Simulation summary

tetragonal CuMnF6 in I4/mmm was studied in DFT-r2SCAN, where its largest site-resolved magnetic moment equals 2.50 Bohr magnetons, its saturation magnetisation μ_0M_s equals 0.00 T and its magnetic energy difference ΔE = E_other − E_FM (lowest-energy other order) equals -8 meV per magnetic atom.
Within DFT-r2SCAN, hexagonal KLaF4 in P-6 is found to have a net spin moment of 0.0 Bohr magnetons per atom.
tetragonal RbIn3Te4 in P4/mcc was studied in r2SCAN+rVV10, where its E_f equals -0.6 eV atom⁻¹.
Within DFT-r2SCAN, tetragonal YGa2 in I4_1/amd is found to have a net spin moment of 0.0 Bohr magnetons per atom.